Simulation summary

crystal, space group, case, functional, remark, excess energy of the island bounded by A steps over that bounded by B steps [meV], "energy of the A-step island relative to the B-step island, per interatomic spacing along the perimeter [meV]"
Ru (ruthenium), "P63/mmc, #194", "triangular Ru_6 adatom clusters on the (0001) surface, no reconstruction, monatomic height, on regular lattice sites, (6×6) surface cell, bounded by A-type (square microfacet) and B-type (triangular microfacet) steps, respectively", GGA-PBEsol, not checked against measurements; includes the corners and the periodic images, 792, 76.2